Calculated properties

mBEEF run on TbPtC2 (terbium platinum carbide) [Amm2, orthorhombic] finished: mean density of states in a window of roughly ±0.2 eV centred on EF = 0.799 states/eV per atom, mean Fermi speed = 1.335 10⁵ m/s, spin polarisation near the Fermi level = -77.80 %, maximum local spin moment = 5.614 μB
PBEsol run on HfNb2MoC4 [C2/m], +1.5% uniaxial strain along [001] finished: mean density of states in a window of roughly ±0.2 eV centred on EF = 0.413 states/eV per atom, strain energy = 3.111 meV atom⁻¹, uniaxial stress (tension positive) = 6.036 GPa
r2SCAN+D3(BJ)-ATM run on NiAs-type titanium monotelluride finished: mean density of states in a window of roughly ±0.2 eV centred on EF = 0.709 states/eV per atom, mean Fermi speed = 2.130 10⁵ m/s
r2SCAN run on Ir2AgCu3Al2 [R3m], +2% biaxial strain in the (0001) plane, other dimensions held finished: mean density of states in a window of roughly ±0.2 eV centred on EF = 0.408 states/eV per atom, strain energy = 13.69 meV atom⁻¹, mean in-plane stress (negative in compression) = 8.079 GPa
PBEsol run on MnRuGe [P63/mmc], on the lattice of MnCoGe finished: mean density of states in a window of roughly ±0.2 eV centred on EF = 0.517 states/eV per atom, spin polarisation near the Fermi level = -6.91 %, maximum local spin moment = 2.304 μB, magneto-crystalline anisotropy energy per atom (positive values indicate an easy axis) = -0.017 meV atom⁻¹, magnetocrystalline anisotropy energy per unit volume (positive values favor an easy axis) = -0.237 MJ/m³, orbital moment of the most magnetic element = 0.018 μB
HSE06 run on AlRuNi2C (aluminum ruthenium nickel carbide) [P4/mmm, tetragonal] finished: mean density of states in a window of roughly ±0.2 eV centred on EF = 0.305 states/eV per atom
r2SCAN+rVV10 run on CrTiF5 (chromium titanium fluoride) [Immm, orthorhombic] finished: mean density of states in a window of roughly ±0.2 eV centred on EF = 0.128 states/eV per atom, spin polarisation near the Fermi level = 100 %, maximum local spin moment = 3.324 μB
BEEF-vdW run on Hf2PdNi3Al2 [P3m1], -1.5% uniaxial strain along [11-20] finished: mean density of states in a window of roughly ±0.2 eV centred on EF = 0.595 states/eV per atom
PBEsol run on CaFeSi2 (calcium iron silicide) [Cmcm, orthorhombic], on the lattice of CaFeGe2 finished: mean density of states in a window of roughly ±0.2 eV centred on EF = 0.814 states/eV per atom, maximum local spin moment = 1.162 μB
PBEsol run on B2 ScAg [Pm-3m, cubic] finished: mean density of states in a window of roughly ±0.2 eV centred on EF = 0.835 states/eV per atom, mean Fermi speed = 4.428 10⁵ m/s
MS2 run on K2TaBr6 (potassium tantalum bromide) [Fm-3m, cubic], -1.5% biaxial strain in the (001) plane finished: mean density of states in a window of roughly ±0.2 eV centred on EF = 0.974 states/eV per atom
r2SCAN run on Zr2Ir3CuSi4 [P-4m2] finished: mean density of states in a window of roughly ±0.2 eV centred on EF = 0.394 states/eV per atom, isotropic shear modulus μ (Hill approximation) = 45.18 GPa, E_VRH = 126.1 GPa, elastic stiffness c11 = 252.1 GPa, elastic stiffness c12 = 144.8 GPa, elastic stiffness c13 = 197.4 GPa
r2SCAN run on intermetallic MgPd5Ga2 [I4/mmm, tetragonal] finished: mean density of states in a window of roughly ±0.2 eV centred on EF = 0.326 states/eV per atom, isotropic shear modulus μ (Hill approximation) = 50.33 GPa, E_VRH = 135.6 GPa, elastic stiffness c11 = 205.1 GPa, elastic stiffness c12 = 107.4 GPa, elastic stiffness c13 = 131.2 GPa
LDA+SOC run on intermetallic LiMgPtPb [F-43m, cubic] finished: mean density of states in a window of roughly ±0.2 eV centred on EF = 0.273 states/eV per atom
BLYP run on Ca3BiO6 (calcium bismuth oxide) [R-3, rhombohedral] finished: mean density of states in a window of roughly ±0.2 eV centred on EF = 1.343 states/eV per atom
r2SCAN+SOC run on MoCo3 [P-6m2] finished: mean density of states in a window of roughly ±0.2 eV centred on EF = 0.964 states/eV per atom, maximum local spin moment = 1.878 μB, max. abs. orbital moment on a single atom = 0.098 μB
WC run on KLaRu2O6 (potassium lanthanum ruthenium oxide) [P4/mmm, tetragonal] finished: mean density of states in a window of roughly ±0.2 eV centred on EF = 0.679 states/eV per atom
r2SCAN run on Cd4SnSe4Te [R3m, rhombohedral], +0.8% biaxial strain in the (0001) plane finished: mean density of states in a window of roughly ±0.2 eV centred on EF = 0.126 states/eV per atom, strain energy = 0.802 meV atom⁻¹, mean in-plane stress (negative in compression) = 0.786 GPa
HSE06 run on intermetallic Zr4Ti2NbBi [Amm2, orthorhombic] finished: mean density of states in a window of roughly ±0.2 eV centred on EF = 0.650 states/eV per atom
PBEsol run on CrMnAs2 (chromium manganese arsenide) [Pmn21, orthorhombic] finished: mean density of states in a window of roughly ±0.2 eV centred on EF = 0.511 states/eV per atom, spin polarisation near the Fermi level = -28.91 %, isotropic shear modulus μ (Hill approximation) = 97.01 GPa, E_VRH = 240.7 GPa, maximum local spin moment = 2.092 μB, Voigt-Reuss-Hill Poisson ratio ν_VRH = 0.241
LDA run on SrCoCuZn [R3m] finished: mean density of states in a window of roughly ±0.2 eV centred on EF = 0.871 states/eV per atom, mean Fermi speed = 2.629 10⁵ m/s, spin polarisation near the Fermi level = -25.61 %, maximum local spin moment = 0.472 μB
r2SCAN+rVV10 run on Cu6GaSb (copper gallium antimonide) [Pmm2, orthorhombic], +6.75% shear strain between [001] and [100] finished: mean density of states in a window of roughly ±0.2 eV centred on EF = 0.259 states/eV per atom
r2SCAN run on Ti2W2N3 [I4/mmm] finished: mean density of states in a window of roughly ±0.2 eV centred on EF = 0.334 states/eV per atom
SG4 run on intermetallic TaWIrNi5 [Amm2, orthorhombic] finished: mean density of states in a window of roughly ±0.2 eV centred on EF = 0.691 states/eV per atom